PBE+D4 run on CsCl-type KI, (110) surface plane, film thickness 12.3 Å finished: electron affinity = 2.00 eV [measured: KI (Fm-3m): electron affinity 1.1 eV]
DFT-PBEsol run on Sn3S2TeSe3, sheet (remark: doubtful) finished: electron affinity = 5.43 eV
DFT-PBE run on ordered Hf0.5Zr0.5NCl, sheet (remark: doubtful) finished: electron affinity = 4.62 eV
r2SCAN+D3(BJ)-ATM run on ordered Cd0.5Mg0.5Cl2 (C2/m), sheet, 5-layer-thick film finished: electron affinity = 3.51 eV
DFT-PBEsol run on RbTlO (rubidium thallium oxide) (P4/nmm), (100) surface plane, film thickness 12.7 Å finished: electron affinity = 2.99 eV
LAK run on GeSiO4 (P21/c), (001) surface, 7.0 Å film finished: electron affinity = 3.81 eV
revPBE+D3(BJ) run on portlandite (CaH2O2), sheet, 2-layer-thick film finished: electron affinity = 1.01 eV
DFT-PBE run on ordered ZnS0.6Se0.4 (R3m), (11-20) surface plane, film thickness 5.9 Å finished: electron affinity = 3.64 eV
DFT-PBEsol run on ordered In0.8Ga0.2P (Imm2), (100) surface plane, film thickness 4.1 Å finished: electron affinity = 3.73 eV
DFT-PBEsol run on wurtzite BeO, (11-20) surface plane, film thickness 8.1 Å finished: electron affinity = 1.32 eV [measured: BeO (P63mc): electron affinity 1.5 eV]
DFT-PBE run on beta-Si3N4, (0001) surface plane, film thickness 4.4 Å finished: electron affinity = 4.58 eV [measured: Si3N4 (amorphous): electron affinity 2.1 eV]
rev-vdW-DF2 run on Sb2S3 (R-3m), sheet, 2-layer-thick film finished: electron affinity = 5.37 eV
DFT-PBEsol run on B1 MgSe, (110) surface plane, film thickness 7.8 Å finished: electron affinity = 4.09 eV
PBE0@PBE run on Al3PN2 (Cmc21), (110) surface, 5.0 Å film finished: electron affinity = 3.31 eV
PBE+D3 run on Sn2GeSe6 (C2/m), sheet, 1 layer thick finished: electron affinity = 5.43 eV
DFT (LDA) run on Bi2S3 (R-3m), sheet, 1 layer finished: electron affinity = 5.61 eV
HSE06@PBE run on ordered In0.5AlGa0.5Se3 (Cm), sheet, 2-layer-thick film (remark: doubtful) finished: electron affinity = 5.21 eV
HSE03 run on Li3AgCl3Br (I4mm), (100) surface plane, film thickness 7.8 Å finished: electron affinity = 2.77 eV
DFT-PBE run on Re3Te2Se2Br (P-1), sheet, 1 layer thick finished: electron affinity = 5.02 eV
DFT-PBE run on chalcopyrite AgGaSe2 (I-42d), (110) surface plane, film thickness 4.3 Å finished: electron affinity = 3.84 eV
DFT (LDA) run on TaNbO5 (tantalum niobium oxide) (Pmn21), (100) surface plane, film thickness 5.7 Å finished: electron affinity = 4.17 eV
DFT-PBEsol run on B1 MgO, (110) surface plane, film thickness 8.9 Å finished: electron affinity = 2.62 eV [measured: MgO (Fm-3m): electron affinity 1 eV]
r2SCAN+D3(BJ) run on ordered Hg0.25Mg0.75S0.5Se0.5 (P3m1), (11-20) surface plane, film thickness 6.2 Å finished: electron affinity = 3.66 eV
r2SCAN+D4 run on alpha-HgI2 (P42/nmc), sheet, 5-layer-thick film finished: electron affinity = 4.65 eV